hexagonal GeS$_{2}$ in #194 was studied in r2SCAN, where its theoretical VBM–CBM gap equals 0.00 eV. In experiments on GeS2 (amorphous), the optical gap is 3.07 eV.